Simulation summary

crystal & symmetry & case & theory & remark & result \\
\hline
pyrite-type GeN2 & Pa-3 & C substituting for N, 1 in 16 & r2SCAN & - & a-axis length 4.703 Å; average distance from the impurity site to its closest neighbour 1.423 Å; volume change per atom 1.286 % \\
orthorhombic CuGeO3 & Pmma & Pt_Ge, 1 in every 8 substituted & r2SCAN+D3(BJ) & not the ground state & a-axis length 7.926 Å; b-axis length 3.001 Å; c lattice constant 4.895 Å; doped-site bond distance d_avg, averaged over the 4 nearest neighbours 1.957 Å; volume change per atom -0.780 % \\